{"compound": "LiMnO6Pu", "space_group": "P-31c", "method": "DFT-r2SCAN", "electron density of states mass [m_e]": 11, "effective density of conduction states at 300 K [per cm³]": 9.1e+20, "distance to the next conduction band of its spin [eV]": 0.00, "distance to the conduction bottom of the other spin [eV]": 0.21, "hole mass [m_e]": 7.4, "hole density of states mass [m_e]": 13}